First-principles data

compound; case; method; remark; Maxwellian-averaged ionization rate coefficient at an electron temperature of 2 eV [m³/s]; Maxwellian-averaged ionization rate coefficient at an electron temperature of 3 eV [m³/s]; Maxwellian-averaged ionization rate coefficient at an electron temperature of 5 eV [m³/s]; Maxwellian-averaged ionization rate coefficient at an electron temperature of 10 eV [m³/s]
gaseous SiPhF3; name: trifluoro(phenyl)silane; binary-encounter-Bethe (BEB) theory on G0W0 levels//ωB97X-D3(BJ); not checked against measurements; 3.4e-16; 2.8e-15; 2e-14; 1.1e-13